First-principles data

Cd3HgS3Te (space group Pmm2), P_{S} (site 2 of 3), 1 in 12 by DD-RSH-CAM (remark: doubtful: the k-mesh, or the interpolation on it, may be too coarse) → calculated widest DOS gap near the Fermi level EF 0.426 eV, total spin magnetic moment of the cell 1 Bohr magnetons, maximum local spin moment 0.165 Bohr magnetons
GaIn3N6Sc2 (space group Cm), O_{N} (site 6 of 6), 1 in 24 by mBEEF → calculated widest DOS gap near the Fermi level EF 1.376 eV, calculated energy separation between the highest filled and lowest empty states 0.000 eV